Crystal & Method & Remark & Mg–V pair migration energy along [001] (Ir sites) [eV] & Mg–V pair migration energy along [1-20] (Ir sites) [eV] & Migration energy of the Mg interstitial or interstitialcy along [001] [eV] & Migration energy of the Mg interstitial or interstitialcy along [1-20] [eV] \\
\hline
magnesium diffusion along the Σ5 (210)[001] symmetric tilt grain boundary in fcc iridium & RPBE & the same calculation in r2SCAN missed its lab check & 2.11 & 2.37 & 1.69 & 1.98 \\